PET-OMat-S (machine-learned potential) gives Mo4GaC2P in P-6m2 (remark: without LO-TO splitting) an ω_max(Γ) of 575 cm-1.
SevenNet-l3i5 (machine-learned potential) gives L12 Pd3Ti (-2.4% (111) biaxial strain) (remark: without LO-TO splitting) an ω_max(Γ) of 242 cm-1.